HSE06 hybrid DFT gives tetragonal SnTaTi2 [P4_2/mmc] a calculated band gap of 0.00 eV.
r²SCAN-L predicts that hexagonal In2Lu6Pd [P-62m] has a calculated band gap of 0.00 eV.
DD-r²SCANH predicts that monoclinic C2H4N2Se2 [P2_1/c] (pressurized to 2 GPa) has a calculated band gap of 3.27 eV.
As measured, unstrained Ag2S4SiZn (Pc) has an optical gap of 3.28 eV. HSE06 hybrid DFT gives kesterite Ag2S4SiZn (under biaxial strain of -4.5% in the (001) plane, other dimensions fixed) a calculated band gap of 3.18 eV.
HSE06+D3 gives monoclinic C10H10O2S2 [C2/c] (under biaxial strain of +1.5% in the (010) plane, other dimensions fixed) a calculated band gap of 4.72 eV.
rVV10 predicts that monoclinic Br12OsS2 [C2/m] (lattice parameters set to OsSe2Br12 values) (remark: doubtful: the gap is so narrow that the bands may be crossed or inverted) has a calculated band gap of 0.11 eV.
In the lab, unstrained Cu2SiTe4Zn (stannite, I-42m) shows a band gap of 1.47 eV (300 K, direct). HSE06 hybrid DFT gives stannite Cu2SiTe4Zn (uniaxially strained by +3% along [110], zero transverse strain) a calculated band gap of 0.87 eV.
DFT-LDA gives L1₁-ordered CuPt (uniaxially strained by -1.5% along [11-20], zero transverse strain) a calculated band gap of 0.00 eV.